We ran LAK on r²SCAN geometries on a Ga atom (bonded to 4 O; 3.65 Å from the defect) at an O vacancy (charge 0; the missing O was bonded to 2 Ga and 2 Zn; nearest metals Ga at 1.5 Å, Zn at 1.8 Å, Zn at 1.9 Å, Ga at 2.4 Å and Zn at 3.5 Å) in a-InGaZnO4 model prepared by cooling at 3 K/ps (remark: such values missed their lab check; a learned potential made the glass) and found that its ⁷¹Ga quadrupolar coupling constant C_Q is 4.2 MHz.

We ran r²SCAN ΔSCF on r²SCAN+rVV10 geometries on a surface Ti atom (bonded to 8 Si, and to 5 C of the adsorbate; 0.5 Å above the adsorbate-free surface's top heavy atom) beside intact adsorbed CoCp2 on bare, unpassivated (001) surface of the C54 polymorph of TiSi2 (adsorbate coverage of 0.64 per nm²) (remark: its lab check passed, but had no case like this; the thin slab distorts; the surface is metastable, as it has a lower form; partly dissociated, with a bond stretched by over 18%) and found that its ΔBE(Ti 2p3/2) vs. the substrate peak is 1.04 eV, its Ti 2p3/2 initial-state shift vs. the substrate line is 1.41 eV and its Ti 2p3/2 final-state shift vs. the substrate line is -0.37 eV.

When the aqueous oxidation of the Si-H bond of Si(NH2)3-H (a cluster model of hydrogen-rich nitride or polysilazane) by H2O2 (3 extra explicit H2O, [etchant] = 1 M, multistep oxidation pathway) is calculated with ωB97M-V/SMD//B3LYP-D4 (remark: this method missed its lab check; probably too high, as this functional overestimates saddles with a long O-O bond), the electronic energy of the fifth transition state relative to the separated reactants (H-O forms, Si-H breaks, O-O breaks and H transfer) is -33.2 kJ/mol.

When Hf(OiPr)4 adsorbed on Si(100)-(2×1), with one Cl on each dimer atom (non-dissociative adsorption, θ = 0.42 nm⁻²) is calculated with RPBE-D3//r²SCAN+rVV10 (remark: not checked against measurements; counts from the monomer, though the vapour can be largely dimers), the electronic adsorption energy ΔE_ads, exothermic negative is -0.71 eV.

When the Cu_In defect in bixbyite In2O3 (at the In site with 6 O neighbors (average distance 2.18 Å), spin moment 3 μB in the +1 charge state and 2 μB in the 0 charge state) is calculated with HSE06 + one-dimensional multiphonon theory (remark: the spin is unsure; the host also self-traps holes; from an extrapolated curve; such values missed their lab check badly, and real capture can be far faster), the direct MPE hole capture cross section at room temperature (initial charge 0) is 3.6e-16 cm², the direct MPE hole capture cross section at 150 K (initial charge 0) is 2.3e-16 cm², the direct MPE hole capture cross section at 450 K (initial charge 0) is 4.5e-16 cm², the Cp (300 K, direct multiphonon capture, defect charge q = 0 before capture) is 1.9e-09 cm³/s and the Ea of the hole-capture cross-section σp(T) around 300 K (initial charge state q = 0) is 0.02 eV.

When Hf_Si–F_O in low quartz (SiO2) (charge +1, atom: F with 1 Si at 1.59 Å, part of the defect) is calculated with HSE06 ΔSCF on r²SCAN geometries (remark: such values missed their lab check, which had only other elements), the F 1s BE shift referenced to the fluorine-on-oxygen defect with charge +1 is -3.29 eV.

We ran r²SCAN+rVV10 on rev-vdW-DF2 geometries on an ordered monolayer of the carboxylic acid C13H23F3O2 (R-COOH → RCOO* + ½ H2, R = 12,12,12-trifluorododecyl) on bare Ru(0001) (4.54 molecules per nm², 2 per cell) (remark: not checked against measurements) and found that its energy of reaction per attached molecule starting from the unfunctionalised substrate and the gas (negative if downhill) is -2.56 eV and its substrate workfunction (WF) before SAM deposition is 5.16 eV.

We ran HSE06-D3(BJ)//r²SCAN+rVV10 on the reaction H* + H* → H2(g) (recombinative desorption) at two neighbouring top atoms (B-H and Ga-H) on H-passivated GaN(0001) (H-covered to 0.75 monolayer, 1.05 nm² periodic surface cell) (remark: not checked against measurements) and found that its reaction energy to the separated products is 1.91 eV, its reaction energy ΔE before by-product desorption, products adsorbed is 1.77 eV and its E_des of the gaseous product is 0.14 eV.

When the gas-phase reaction cyclo[CH(SiI3)CHCHCHCH] → cyclo[C(SiI2)CHCHCHCH] + HI is calculated with rev-vdW-DF2//PBE0-D3(BJ) (remark: the same calculation in ωB97M-V missed its lab check on main-group barriers; the saddle lies below the separated products), the transition-state enthalpy relative to reactants at 298 K, one step is 225.7 kJ mol⁻¹.

We ran harmonic transition-state theory on r²SCAN+rVV10//rev-vdW-DF2 on *Al(CH3)2ClF → *Al(CH3)ClF + *CH3 on the Al-terminated (110) facet of Al3Ta (remark: the same calculation in rev-vdW-DF2 missed its lab check on barriers) and found that its base-10 logarithm of the forward reaction rate constant in s⁻¹ at 200 °C is 2.2, its base-10 logarithm of the forward reaction rate constant in s⁻¹ at 300 °C is 3.8, its base-10 logarithm of the forward reaction rate constant in s⁻¹ at 400 °C is 4.9 and its lg(k_rev/s⁻¹) at 300 °C, site-normalised, unit coverages is 1.3.

When gaseous InHI (name: hydridoiodoindium) is calculated with PBE0-D3(BJ)//ωB97X-D3(BJ) (remark: not checked against measurements), the vertical ionisation energy (VIE) is 7.92 eV, the adiabatic IE is 7.08 eV and the electron affinity E(optimized neutral) − E(optimized anion) is 2.24 eV.

When an I atom (in HHfI2O; bonded to Hf) of the adsorbed product of the step O-HfI3* + H2O → O-HfI2(OH)* + HI (earlier: HfI4 binds at O-H and loses I as HI) on hydroxylated (-111) face of monoclinic-phase HfO2 bearing 2.3 terminal and 2.3 bridging OH groups per square nanometer (adsorbate coverage of 0.76 per nm²) is calculated with r²SCAN ΔSCF on r²SCAN+rVV10 geometries (remark: its lab check passed, but had no case like this; the product may have lower forms), the I 3d5/2 core ionization energy (relative to the vacuum level of the surface with no adsorbate, calibrated using one experimental peak) is 624.36 eV.

We ran RPBE//rev-vdW-DF2 on CFO* on Ir(211) (remark: the same calculation in rev-vdW-DF2 missed its lab check) and found that its reaction energy of formation from gaseous H2O, CH4, HF and H2 is 1.57 eV.

We ran B2GP-PLYP-D3(BJ)//ωB97X-D3(BJ) on the gas-phase dissociative ionization e⁻ + AuMe(N2) → AuMe⁺ + N2 + 2 e⁻ (remark: not checked against measurements) and found that its 0 K thermochemical limit for the reaction is 10.10 eV.

We ran r²SCAN+rVV10 on 3L-WSe2 in the AbA/BcB/CaC configuration (bottom-up stacking notation, uppercase anions) and found that its lattice constant (fixed at the monolayer value) is 3.303 Å, its electrostatic potential offset between vacuum plateaus (top minus bottom) is -95.1 mV and its out-of-plane 2D polarisation (positive upwards) is -0.842 pC/m.

When the reaction MoF4* → MoF3* + F* on Si-terminated hexagonal MoSi2(10-11) is calculated with harmonic transition-state theory on optB88-vdW//rev-vdW-DF2 (remark: the same calculation in rev-vdW-DF2 missed its lab check on barriers; the surface itself rearranges), the base-10 logarithm of the forward reaction rate constant in s⁻¹ at 200 °C is 9.8, the base-10 logarithm of the forward reaction rate constant in s⁻¹ at 300 °C is 10.5 and the base-10 logarithm of the forward reaction rate constant in s⁻¹ at 400 °C is 11.0.